Crystal  System  Theory  Remark  Result
the aqueous cleavage of the Si-Cl bond of Si(OH)3-Cl by water  3 further explicit waters, in pure water, associative path  PBE0-D3(BJ)/SMD//B3LYP-D4  this method missed its lab check  Gibbs energy barrier at 25 °C (largest rise from the reactants or any minimum reached first) 43.1 kJ/mol; log10 of the Eyring rate per bond in s⁻¹ (25 °C, in pure water) 5.2
H3PO4-facilitated splitting of the Si–N linkage of Si(NH2)2F-N(SiH3)2 (a molecular model of silicon nitride) by water in aqueous media  3 added explicit waters, c(etchant) = 1 mol/L, associative path instead of the lowest path located  r2SCAN-D4/SMD//B3LYP-D4  this method missed its lab check; ωB97M-V's Si-N barriers are far below those from measured etch rates  Gibbs energy barrier at 25 °C (largest rise from the reactants or any minimum reached first) 38.2 kJ/mol
aqueous etch step in which H2O cleaves the Si-Si bond of Si(GeH3)2(OH)-SiH3 (cluster model of SiGe)  +3 explicit H2O, pure H2O, associative, not the lowest path found  LC-ωPBE-D3(BJ)/SMD//B3LYP-D4  this method missed its lab check  Gibbs energy barrier at 25 °C (largest rise from the reactants or any minimum reached first) 124.0 kJ/mol
Si-O bond cleavage in Si(OH)3-OH by HF in aqueous solution  2 added explicit waters, c(etchant) = 1 mol/L, associative path instead of the lowest path located  ωB97M-V/SMD//B3LYP-D4  this method missed its lab check  Gibbs energy barrier at 25 °C (largest rise from the reactants or any minimum reached first) 68.5 kJ/mol
Ge–Cl bond-breaking reaction of Ge(OH)3-Cl with water in the aqueous phase  +3 explicit H2O, pure H2O, associative, not the lowest path found  ωB97M-V/C-PCM//B3LYP-D4  this method missed its lab check  Gibbs energy barrier at 25 °C (largest rise from the reactants or any minimum reached first) 27.4 kJ/mol
the aqueous cleavage of the Si-N bond of Si(NH2)2-NH in the ring Si(NH2)2NH(SiH2NH)2 (a cluster model of silicon nitride) by HF2⁻  3 further explicit waters, etchant at 1 mol/L, associative path  LC-ωPBE-D3(BJ)/SMD//B3LYP-D4  this method missed its lab check; ωB97M-V's Si-N barriers are far below those from measured etch rates  Gibbs energy barrier at 25 °C (largest rise from the reactants or any minimum reached first) 45.2 kJ/mol; log10 of the Eyring rate per bond in s⁻¹ (25 °C, 1 mol/L of etchant) 4.9
the aqueous cleavage of the Si-Si bond of SiH2(OH)-Si(SiH3)(GeH3)2 (a cluster model of SiGe) by HF  3 further explicit waters, etchant at 1 mol/L, associative path  ωB97M-V/SMD//B3LYP-D4  this method missed its lab check  Gibbs energy barrier at 25 °C (largest rise from the reactants or any minimum reached first) 59.5 kJ/mol; log10 of the Eyring rate per bond in s⁻¹ (25 °C, 1 mol/L of etchant) 2.4; log10 of the second-order Eyring rate constant per bond in L mol⁻¹ s⁻¹ (25 °C, dilute limit) 2.4
the aqueous cleavage of the Si-O bond of Si(OH)2F-OSiH3 (a cluster model of SiO2) by H3PO4  3 further explicit waters, etchant at 1 mol/L, associative path  LC-ωPBE-D3(BJ)/SMD//B3LYP-D4  this method missed its lab check  Gibbs energy barrier at 25 °C (largest rise from the reactants or any minimum reached first) 69.2 kJ/mol; log10 of the Eyring rate per bond in s⁻¹ (25 °C, 1 mol/L of etchant) 0.7
Ge–H bond scission by HF2⁻(aq) in the GeH(GeH3)2-H cluster model of germanium  1 M etchant, +4 explicit H2O, direct reaction, no adduct formed  LC-ωPBE-D3(BJ)/SMD//B3LYP-D4  this method missed its lab check; ωB97M-V's barriers for Ge and SiGe are far above those from measured etch rates  Gibbs energy barrier at 25 °C (largest rise from the reactants or any minimum reached first) 137.3 kJ/mol; log10 of the Eyring rate per bond in s⁻¹ (25 °C, 1 mol/L of etchant) -11.3
aqueous reaction of water with Si(NH2)3-NHSiH3 (a model cluster for silicon nitride) that breaks the Si–N bond with the help of H2PO4⁻  associative pathway, 3 additional explicit waters, etchant concentration 1 mol/L  ωB97M-V/C-PCM//B3LYP-D4  this method missed its lab check; another path, with a much lower barrier, may be taken instead; ωB97M-V's Si-N barriers are far below those from measured etch rates  Gibbs energy barrier at 25 °C (largest rise from the reactants or any minimum reached first) 55.9 kJ/mol; log10 of the Eyring rate per bond in s⁻¹ (25 °C, 1 mol/L of etchant) 3.0
Si nitride Si-N scission by H3PO4 (Si(NH2)3-NHSiF3 cluster, aqueous phase)  associative pathway, 3 additional explicit waters, etchant concentration 1 mol/L  PBE0-D3(BJ)/SMD//B3LYP-D4  this method missed its lab check; probably overstates the barrier, as another protonated group would leave first; ωB97M-V's Si-N barriers are far below those from measured etch rates  Gibbs energy barrier at 25 °C (largest rise from the reactants or any minimum reached first, even off the path) 116.7 kJ/mol; log10 of the Eyring rate per bond in s⁻¹ (25 °C, 1 mol/L of etchant) -7.7
HF attack on Si(OH)3-CH2SiH3 (a cluster representing SiC or SiCO) in water leading to Si–C cleavage  adduct-free direct alternative to the lowest reaction path identified, at 1 M etchant with 3 more explicit waters  PBE0-D3(BJ)/SMD//B3LYP-D4  this method missed its lab check  Gibbs energy barrier at 25 °C (largest rise from the reactants or any minimum reached first) 165.0 kJ/mol
the aqueous cleavage of the Si-Ge bond of SiHF2-GeH3 (a cluster model of SiGe) by water  3 further explicit waters, in pure water, associative path  ωB97M-V/SMD//B3LYP-D4  this method missed its lab check; ωB97M-V's barriers for Ge and SiGe are far above those from measured etch rates  Gibbs energy barrier at 25 °C (largest rise from the reactants or any minimum reached first) 63.1 kJ/mol; log10 of the Eyring rate per bond in s⁻¹ (25 °C, in pure water) 1.7
cleavage of the Si–Ge bond by HF in water for the SiHF2-GeH3 cluster model of SiGe  associative pathway, 3 additional explicit waters, etchant concentration 1 mol/L  ωB97M-V/C-PCM//B3LYP-D4  this method missed its lab check; ωB97M-V's barriers for Ge and SiGe are far above those from measured etch rates  Gibbs energy barrier at 25 °C (largest rise from the reactants or any minimum reached first) 75.8 kJ/mol; log10 of the Eyring rate per bond in s⁻¹ (25 °C, 1 mol/L of etchant) -0.5
the aqueous cleavage of the Si-O bond of Si(CH3)(OH)2-OSiH3 (a cluster model of a low-k organosilicate) by water (helped by F⁻)  3 further explicit waters, etchant at 1 mol/L, associative path  LC-ωPBE-D3(BJ)/SMD//B3LYP-D4  this method missed its lab check; a lower path may exist  Gibbs energy barrier at 25 °C (largest rise from the reactants or any minimum reached first) 106.3 kJ/mol; log10 of the Eyring rate per bond in s⁻¹ (25 °C, 1 mol/L of etchant) -5.8
aqueous-phase Ge-O bond scission by HBr in the SiGe oxide model cluster Ge(OH)3-OSiH3  3 extra explicit H2O, [preassociated etchant] = 1 M, associative mechanism  ωB97M-V/SMD//B3LYP-D4  this method missed its lab check  Gibbs energy barrier at 25 °C (largest rise from the reactants or any minimum reached first) 43.4 kJ/mol; log10 of the Eyring rate per bond in s⁻¹ (25 °C, 1 mol/L of preassociated etchant) 5.2
Hf-O scission by HO2⁻(aq) (no O-O scission in the anion, HfO2 modeled as the cluster Hf(OH)3-OHf(OH)3)  1 M etchant, 3 more waters treated explicitly, bond from the metal to the incoming group forms first  LC-ωPBE-D3(BJ)/SMD//B3LYP-D4  this method missed its lab check; the metal has fewer neighbors than in many solids, so may react far more easily than its film; the metal may hold too few waters; ωB97M-V's barriers on metals are below measured ones; forms with a further bridge, which can be much lower, were left out  Gibbs energy barrier at 25 °C (largest rise from the reactants or any minimum reached first) 61.5 kJ/mol; log10 of the Eyring rate per bond in s⁻¹ (25 °C, 1 mol/L of etchant) 2.0
aqueous-phase Si–C bond cleavage by H2O in a Si(OH)F2-CH3 cluster model of low-k organosilicate glass  +3 explicit H2O, pure H2O, associative, not the lowest path found  PBE0-D3(BJ)/SMD//B3LYP-D4  this method missed its lab check  Gibbs energy barrier at 25 °C (largest rise from the reactants or any minimum reached first) 159.5 kJ/mol
oxidation of the Ge–Si bond in the SiGe cluster model GeH(GeH3)2-SiH3 by H2O2 in aqueous solution  etchant conc. 1 M, 3 added explicit waters, alternate to the lowest path located, single-step oxidation mechanism  ωB97M-V/C-PCM//B3LYP-D4  this method missed its lab check; ωB97M-V's barriers for Ge and SiGe are far above those from measured etch rates  Gibbs energy barrier at 25 °C (largest rise from the reactants or any minimum reached first) 145.6 kJ/mol
the aqueous cleavage of the Si-O bond of Si(OSiH3)3-OH (a cluster model of SiO2) by HF2⁻ with NH4⁺  3 further explicit waters, etchant at 1 mol/L, its parts already together, associative path  ωB97M-V/C-PCM//B3LYP-D4  this method missed its lab check  Gibbs energy barrier at 25 °C (largest rise from the reactants or any minimum reached first) 59.2 kJ/mol; log10 of the Eyring rate per bond in s⁻¹ (25 °C, 1 mol/L of preassociated etchant) 2.4
hydrolytic cleavage of the silicon–germanium bond of the SiGe model compound Si(GeH3)(OH)2-GeH3 by H3O⁺ in aqueous acid  1 M etchant, +3 explicit H2O, direct reaction, no adduct formed  ωB97M-V/SMD//B3LYP-D4  this method missed its lab check; probably too high, as the hydronium must stay beside the bond; ωB97M-V's barriers for Ge and SiGe are far above those from measured etch rates  Gibbs energy barrier at 25 °C (largest rise from the reactants or any minimum reached first) 123.9 kJ/mol; log10 of the Eyring rate per bond in s⁻¹ (25 °C, 1 mol/L of etchant) -8.9; log10 of the second-order Eyring rate constant per bond in L mol⁻¹ s⁻¹ (25 °C, dilute limit) -8.9
the aqueous cleavage of the B-F bond of [B(OH)3-F]⁻ by water  3 further explicit waters, in pure water, dissociative path  DLPNO-CCSD(T)/CBS//B3LYP-D4 plus ωB97M-V/SMD solvation  this method missed its lab check  Gibbs energy barrier at 25 °C (largest rise from the reactants or any minimum reached first) 47.8 kJ/mol; log10 of the Eyring rate per bond in s⁻¹ (25 °C, in pure water) 4.4
Si–C scission (cluster: Si(OSiH3)3-CH3, model for: low-k SiCOH, etchant: aq. HF with H3O⁺)  3 extra explicit H2O, [preassociated etchant] = 1 M, associative mechanism  r2SCAN-D4/SMD//B3LYP-D4  this method missed its lab check  Gibbs energy barrier at 25 °C (largest rise from the reactants or any minimum reached first) 164.0 kJ/mol; log10 of the Eyring rate per bond in s⁻¹ (25 °C, 1 mol/L of preassociated etchant) -15.9
the aqueous cleavage of the Ge-O bond of GeH(GeH3)2-OH (a cluster model of germanium) by HCl  3 further explicit waters, etchant at 1 mol/L, its parts already together, associative path  ωB97M-V/SMD//B3LYP-D4  this method missed its lab check  Gibbs energy barrier at 25 °C (largest rise from the reactants or any minimum reached first) 19.6 kJ/mol; log10 of the Eyring rate per bond in s⁻¹ (25 °C, 1 mol/L of preassociated etchant) 9.4
the aqueous cleavage of the Al-O bond of Al(OH)F(H2O)-OAl(OH)2(H2O) (a cluster model of Al2O3) by HCl  3 further explicit waters, etchant at 1 mol/L, its parts already together, a path on which the metal first binds the new group  LC-ωPBE-D3(BJ)/SMD//B3LYP-D4  this method missed its lab check; the metal has fewer neighbors than in many solids, so may react far more easily than its film; the metal may hold too few waters; ωB97M-V's barriers on metals are below measured ones; forms with a further bridge, which can be much lower, were left out  Gibbs energy barrier at 25 °C (largest rise from the reactants or any minimum reached first) 70.6 kJ/mol; log10 of the Eyring rate per bond in s⁻¹ (25 °C, 1 mol/L of preassociated etchant) 0.4
aqueous cleavage of the Si-O bond of Si(OH)3-OH by HF with HCl  3 extra explicit H2O, [preassociated etchant] = 1 M, associative mechanism  ωB97M-V/SMD//B3LYP-D4  this method missed its lab check  Gibbs energy barrier at 25 °C (largest rise from the reactants or any minimum reached first) 55.8 kJ/mol; log10 of the Eyring rate per bond in s⁻¹ (25 °C, 1 mol/L of preassociated etchant) 3.0
aqueous oxidation of the Si-C bond of SiF3-CH3 (a cluster model of a low-k organosilicate) by peracetic acid  microsolvated by 3 additional H2O, c(etchant) = 1 mol/L, oxidation in multiple steps  LC-ωPBE-D3(BJ)/SMD//B3LYP-D4  this method missed its lab check  Gibbs energy barrier at 25 °C (largest rise from the reactants or any minimum reached first) 158.2 kJ/mol; log10 of the Eyring rate per bond in s⁻¹ (25 °C, 1 mol/L of etchant) -14.9
Si–Si bond rupture in aqueous medium with HF2⁻ as the etching species (silicon represented by the cluster Si(OH)3–SiH3)  associative pathway, 6 additional explicit waters, etchant concentration 1 mol/L  ωB97M-V/SMD//B3LYP-D4  this method missed its lab check  Gibbs energy barrier at 25 °C (largest rise from the reactants or any minimum reached first) 63.4 kJ/mol; log10 of the Eyring rate per bond in s⁻¹ (25 °C, 1 mol/L of etchant) 1.7; log10 of the second-order Eyring rate constant per bond in L mol⁻¹ s⁻¹ (25 °C, dilute limit) 1.7
the aqueous cleavage of the Si-C bond of Si(OH)3-CH2SiH3 (a cluster model of SiC or SiCO) by acid hydrolysis with H3O⁺  6 further explicit waters, etchant at 1 mol/L, direct path with no adduct  r2SCAN-D4/SMD//B3LYP-D4  this method missed its lab check; probably too high, as the hydronium must stay beside the bond  Gibbs energy barrier at 25 °C (largest rise from the reactants or any minimum reached first) 140.1 kJ/mol; log10 of the Eyring rate per bond in s⁻¹ (25 °C, 1 mol/L of etchant) -11.7
aqueous cleavage of the Ge-Si bond of Ge(OSiH3)3-SiH3 (a cluster model of SiGe under its native oxide) by water  pure water, 3 explicit water molecules added, direct reaction, no adduct formed  ωB97M-V/SMD//B3LYP-D4  this method missed its lab check; ωB97M-V's barriers for Ge and SiGe are far above those from measured etch rates  Gibbs energy barrier at 25 °C (largest rise from the reactants or any minimum reached first) 183.6 kJ/mol; log10 of the Eyring rate per bond in s⁻¹ (25 °C, in pure water) -19.4
aqueous SiF3-OSi(OH)3 + H3PO4 + H3O⁺ reaction (Si–O cleavage, SiO2 cluster model)  3 further explicit waters, etchant at 1 mol/L, its parts already together, a second alternative to the lowest path found, associative path  LC-ωPBE-D3(BJ)/SMD//B3LYP-D4  this method missed its lab check  Gibbs energy barrier at 25 °C (largest rise from the reactants or any minimum reached first) 58.6 kJ/mol
Zn-O bond cleavage in Zn(OH)(H2O)2-OSn(OH)3 (a cluster model for In, Ga, Zn or Sn oxides such as IGZO or ITO) by aqueous HCl  3 additional explicit water molecules, 1 M preassociated etchant, incoming ligand binds to the metal first  ωB97M-V/SMD//B3LYP-D4  this method missed its lab check; the metal has fewer neighbors than in many solids, so may react far more easily than its film; the metal may hold too few waters; ωB97M-V's barriers on metals are below measured ones; forms with a further bridge, which can be much lower, were left out  Gibbs energy barrier at 25 °C (largest rise from the reactants or any minimum reached first) 21.2 kJ/mol; log10 of the Eyring rate per bond in s⁻¹ (25 °C, 1 mol/L of preassociated etchant) 9.1